Computed values

formula, symmetry, theory, remark, highest Γ-point phonon frequency [cm^-1]
CuAgSb2Se4, Pmn21, MACE-MPA-0 (machine-learned potential), without LO-TO splitting, 204